DFT results

HSE06@PBE run on ZnGaAlSe4 (space group No. 82) finished: calculated E_g = 2.9 eV
HSE06 run on HgZn2Sn3P6 (space group P-4m2), -3% biaxial strain in the (001) plane finished: calculated E_g = 0.9 eV
HSE06@PBE run on MgZn3Se4 (space group P3m1), on the lattice of MgZn3S4 finished: calculated E_g = 3.0 eV
r²SCAN+rVV10 run on CaPb2PSb (space group No. 156) (remark: doubtful: the gap is so narrow that the bands may be crossed or inverted) finished: calculated E_g = 0.1 eV
HSE06@PBE run on ReO3-type WO3, -0.5% biaxial strain in the (001) plane finished: calculated E_g = 2.2 eV; vs experiment: unstrained WO3 (γ, monoclinic I): band gap 2.6 eV (298 K)
PBEsol+D3(BJ) run on Cs4SeS4 (space group P-43m) finished: calculated E_g = 1.4 eV
GFN1-xTB (tight binding) run on W3HfS8 (space group No. 187), -3% biaxial strain in the (0001) plane, other dimensions held finished: calculated E_g = 0.1 eV
GW (G0W0@PBE) run on hexagonal BN, -3% biaxial strain in the (0001) plane, other dimensions held finished: calculated E_g = 5.5 eV; vs experiment: unstrained BN (hexagonal, P63/mmc): band gap 6.4 eV (approximate)
GW (G0W0@PBE) run on Al2O3 (space group No. 160), -3% biaxial strain in the (0001) plane finished: calculated E_g = 7.0 eV; vs experiment: unstrained Al2O3 (phase not stated): band gap 9.0 eV (bulk)
LDA (VWN) run on alpha-MnSe (space group Fm-3m) (remark: not the ground state) finished: calculated E_g = 0.0 eV; vs experiment: band gap 2.5 eV (NaCl type)
LDA run on TaAsO (space group No. 12) finished: calculated E_g = 0.0 eV
PBE run on Ti4MoAl3 (space group No. 8), -1% biaxial strain in the (100) plane finished: calculated E_g = 0.0 eV
HSE06@PBE run on K2PbSnO3 (space group No. 5), +1% biaxial strain in the (001) plane (remark: doubtful: the step to a band edge, which was taken from another method's bands, may not hold here) finished: calculated E_g = 1.9 eV
PBEsol run on Cs2Ni2Cl3I3 (space group No. 8), spins ferromagnetic finished: calculated E_g = 0.7 eV
PBEsol run on Na3SbO3 (space group I-43m) finished: calculated E_g = 3.1 eV
vdW-DF-cx run on NiAs-type MoN (space group P63/mmc), +1% uniaxial strain along [11-20] finished: calculated E_g = 0.0 eV; vs experiment: unstrained MoN (hexagonal, ordered, P63mc): band gap 0 eV (a metal, no gap)